| Compound | Space group | Case | Theory | Remark | Result | measured |
|---|---|---|---|---|---|---|
| silver orthoborate | R32 | uniaxially strained by +2.4% along [0001] | rSCAN | doubtful: the average over energy may be far from the value at the Fermi level itself, and can even change the other way | D(E) averaged from about 0.2 eV below to about 0.2 eV above EF 0.218 states/eV per atom | - |
| cubic Sn₃Y | - | uniaxially strained by -3.6% along [111] | DFT (PBE) | - | softest optical mode frequency at q = 0 (negative if unstable) 71.99 cm-1 | - |
| Ga₂LiNaTe₄ | P4̄2₁m | - | DFT (PBEsol) | - | calculated energy gap 0.0 eV | - |
| GaIn₃N₄ | Pm | - | MACE-MPA-0 (machine-learned potential) | - | V/N 15 Å³/atom | - |
| zirconia | P4₂/nmc | uniaxially strained by +0.5% along [110] | rigid-ion Morse (force field) | doubtful | E_strain 0.543 meV/atom; σ (uniaxial, tension positive) 3.140 GPa | - |
| Mg₄N₈SiSnZr₂ | P1 | - | SevenNet-0+D3(BJ) (machine-learned potential) | - | V/N 13 Å³/atom | - |
| CNZr₃ | R3̄ | uniaxially strained by +0.8% along [0001] | DFT (PBEsol) | - | D(E) averaged from about 0.2 eV below to about 0.2 eV above EF 0.720 states/eV per atom; E_strain 0.817 meV/atom; σ (uniaxial, tension positive) 2.287 GPa | - |
| MoS₆Se₂W₃ | P3m1 | - | PBE0 | - | calculated energy gap 1.9 eV | - |
| CoSiTi | P6̄2m | - | revPBE | - | D(E) averaged from about 0.2 eV below to about 0.2 eV above EF 0.750 states/eV per atom | - |
| rock-salt potassium chloride | Fm3̄m | - | DFT (PBEsol) | - | calculated Eg^dir 5.149 eV | band gap = 8.5 eV (rock-salt, approximate) |
| Li₂O₂Pd | Immm | biaxially strained by +1% in the (100) plane | PET-OMat-S (machine-learned potential) | without LO-TO splitting | highest Γ-point phonon frequency 565 cm-1 | - |
| O₅Rb₂Sn₂ | P4/mmm | ε = +2.4% along [100], all other strain components zero | DFT (PBEsol) | doubtful | D(E) averaged from about 0.2 eV below to about 0.2 eV above EF 0.144 states/eV per atom | - |
| NbO₈Zr₃ | I4/mmm | under an applied pressure of 4.5 GPa | DFT (PBE) | - | V/N 11 Å³/atom | - |
| KLaZr2O6 | Pmm2 | - | MACE-MPA-0 (machine-learned potential) | without LO-TO splitting | highest Γ-point phonon frequency 749 cm-1 | - |
| Co₂GeSi | P2₁ | uniaxially strained by -1% along [001] | PET-OMat-S (machine-learned potential) | - | V/N 12 Å³/atom | - |
| Cl₆FeTi | R3 | - | r2SCAN+rVV10 | - | maximum local spin moment 3.746 Bohr magnetons | - |